First-principles data

In the lab, AlAs (zincblende, F-43m) shows a density of 3.76 g/cm³. Within DFT-HSE06, AlAs (P42/mnm) is found to have a length of lattice vector a of 6.906 Å, a lattice constant c of 4.036 Å, a theoretical density of 3.517 g cm⁻³ and a mean nearest-neighbor separation of 2.445 Å.

Within GFN1-xTB (tight binding), Ge8SiC (Imm2) (-1.2% biaxial strain in the (001) plane) is found to have a cell volume per atom of 21.3 Å³ per atom.

Within DFT-PBEsol, Pb2CdSnTe4 (P4mm, No. 99) ((110) in-plane biaxial strain of -1.6%) is found to have a mean density of states in a window of roughly ±0.2 eV centred on EF of 0.130 states/eV per atom, a strain energy Es of 6.791 meV atom⁻¹ and a mean in-plane normal stress in the tension-positive convention of -2.268 GPa.

Zn3Se2Te (Imm2, No. 44) was studied in SevenNet-0 (machine-learned potential), where its cell volume per atom equals 25.5 Å³ per atom.